DFT results

Ti-substituted Pbca HfO2 (antipolar orthorhombic), Ti/(all cations) = 12.5%, clamped to the polar phase's (001) plane at -2% biaxial strain, in its own lowest orientation, one quasi-random Hf28Ti4O64 cell
functional: r2SCAN+rVV10
ECN(Ti): 6.4
d_mean(Ti), bond length: 2.041 Å
ECN(Hf): 6.8
d_mean(Hf), bond length: 2.130 Å
ECN(O): 3.4
d_mean(O), bond length: 2.114 Å